According to DD-r²SCANH, Sb substituting for Te (next to 4 Cd) in Mg3Cd3Se4Te2 in P3m1 (1 in 8) (remark: doubtful) has a calculated maximum gap around the Fermi energy of 0.941 eV, a total spin magnetic moment of the cell of 0.000 μB and a maximum atom-resolved spin moment of 0.000 μB.
According to DD-RSH-CAM, a neutral Ge interstitial in Ge2Si9C in No. 8 (36-site supercell) (remark: doubtful) has a calculated maximum gap around the Fermi energy of 0.396 eV and a calculated energy separation between the highest filled and lowest empty states of 0.396 eV.
According to HSE06, KTaO3 in No. 221 has a calculated maximum gap around the Fermi energy of 3.502 eV and a calculated energy separation between the highest filled and lowest empty states of 3.502 eV. As measured, it has a band gap of 3.5 eV (perovskite, approximate).
According to HSE06+D3(BJ), Hf3TiSe8 in P-3m1 has a calculated maximum gap around the Fermi energy of 0.424 eV and a calculated energy separation between the highest filled and lowest empty states of 0.424 eV.